compound, case, theory, remark, isotropic ¹⁴N hyperfine coupling a [MHz], axial ¹⁴N hyperfine coupling b (A∥ = a + 2b) [MHz]
β-silicon nitride, "Au_Si, charge 0, spin 1/2, about C1 symmetry, nucleus: N with 3 Si at 1.78 to 1.81 Å, 3.15 Å from the atom with the most spin", r2SCAN on HSE06 geometries, the ground state is unsure; in a test radical the isotropic part was over 25% off the all-electron value, 4.83, 1.35